First-principles data

With LDA, we obtain for 6L MoS2 (AbA/BcB/AbA/BcB/AbA/BcB) (sites lettered from the bottom, anions in capitals) (remark: not checked against measurements) an atom-averaged electrostatic potential of layer 2 minus that of layer 1 (counting from the bottom) of -66.6 mV, an atom-averaged electrostatic potential of layer 3 minus that of layer 2 (counting from the bottom) of 78.2 mV, an atom-averaged electrostatic potential of layer 4 minus that of layer 3 (counting from the bottom) of -78.4 mV, an atom-averaged electrostatic potential of layer 5 minus that of layer 4 (counting from the bottom) of 79.0 mV and an atom-averaged electrostatic potential of layer 6 minus that of layer 5 (counting from the bottom) of -95.0 mV.
Calculations on AbA-BcB-CaC-AbA-BcB-CaC stacked 6-layer WS2 (sites lettered from the bottom, anions in capitals) with rev-vdW-DF2 (remark: not checked against measurements) yield an atom-averaged electrostatic potential of layer 2 minus that of layer 1 (counting from the bottom) of -52.3 mV, an atom-averaged electrostatic potential of layer 3 minus that of layer 2 (counting from the bottom) of -60.9 mV, an atom-averaged electrostatic potential of layer 4 minus that of layer 3 (counting from the bottom) of -61.1 mV, an atom-averaged electrostatic potential of layer 5 minus that of layer 4 (counting from the bottom) of -61.2 mV and an atom-averaged electrostatic potential of layer 6 minus that of layer 5 (counting from the bottom) of -68.8 mV.